Fr2UO2S2 in C2/m | r2SCAN+rVV10 shifted to the HSE06 gap | long-wavelength index of refraction 2.07 | high-frequency dielectric constant 4.30 | index of refraction at 589 nm 2.21 | Δn(λ → ∞) 0.261 | birefringence at a wavelength of 589 nm 0.444 | direct optical absorption onset E_onset at 1 μm⁻¹ 2.76 eV
calcium copper fluoride Ca₂CuF₆ in P4₂/mnm | r2SCAN | electron effective mass m* 15.00 m_e
Sr-Y-In compound SrY₂In₃ in P4/mmm | r2SCAN | first-neighbor distance r(Y–In) 3.24 Å | first-neighbor distance r(Sr–In) 3.50 Å
Ca-Zr-Ir compound CaZr₂Ir₃ in P4/mmm | r2SCAN | incompressibility 132 GPa
platinum rhodium antimonide Pt₂RhSb in P4/mmm, 121Sb nuclear gamma resonance (NGR) spectrum | r2SCAN | isomeric shift of Sb referred to InSb 1.25 mm/s | e²qQ for Sb -3.45 mm/s | V_zz(Sb) 7.88 ×10²¹ V/m² | η_Q(Sb) 0.00
NaGa(TeO₃)₂ in Pbca | r2SCAN | average Bader volume of Na 8.8 Å^3 | average Bader volume of Ga 7.0 Å^3 | average Bader volume of Te 17.1 Å^3 | average Bader volume of O 14.3 Å^3
La-Ni-Ga compound LaNi₂Ga₃ in Cmcm | r2SCAN | lightness in the CIE L*a*b* color space 78 | a* -2 | b* coordinate in CIELAB colour space 4 | metric chroma C*_ab 5
C₁₁H₁₆Cl₃N₅Pd in P1̄ | r2SCAN+rVV10 shifted to the HSE06 gap | direct optical absorption onset E_onset at 1 μm⁻¹ 4.12 eV | calculated E_onset − E_g 0.26 eV | direct optical absorption onset E_onset at 10 μm⁻¹ 5.00 eV | direct absorption coefficient at 589 nm 0.00 per μm | ideal PCE at 0.5 μm absorber thickness (direct transitions only) 0.0 %
MgTi2Pd8 in C2/m | r2SCAN | Ti NQCC (absolute value) 5.13 MHz | highest pure quadrupole resonance frequency of titanium 1.09 MHz
Ir-Pt compound Ir₃Pt in R3̄m | r2SCAN | lightness in the CIE L*a*b* color space 90 | a* 0.00 | b* coordinate in CIELAB colour space 1 | metric chroma C*_ab 1
SrHgBr4 in I41/a | r2SCAN+rVV10 | average net Bader charge per Sr atom 1.61 e | average net Bader charge per Hg atom 0.77 e | average net Bader charge per Br atom -0.59 e
Sr₂Pb₂SmCu₃O₈ in P4/mmm | r2SCAN (remark: 4f levels left out; 4f moments left out) | linear pressure coefficient of E_g -1.8 meV/GPa | calculated slope of E_g versus the natural logarithm of volume 0.20 eV | calculated direct-gap volume deformation potential a_V -3.13 eV | logarithmic derivative of the magnetic moment with respect to volume 0.28 | hydrostatic bulk modulus 112 GPa